Calculated properties

[DFT (r2SCAN)] Sn_Ga with added H near the a-Al2O3/a-InGa3Zn2O8 interface, distance from interface 1 into the amorphous InGa3Zn2O8: 6.3 Å (remark: one site in one model; includes a wider rearrangement of the stack; its depth differs with its charge; not checked against measurements): binding energy of H relative to interstitial H at 5.5 Å into the amorphous InGa3Zn2O8, positive for bound, EF at the a-InGa3Zn2O8 VBM = 0.02 eV, H binding energy relative to interstitial H 5.5 Å into a-InGa3Zn2O8, positive if bound, EF at midgap of a-InGa3Zn2O8 = 0.02 eV, EB, positive when bound, relative to interstitial H 5.5 Å deep in amorphous InGa3Zn2O8, EF = E_CBM of amorphous InGa3Zn2O8 = 0.02 eV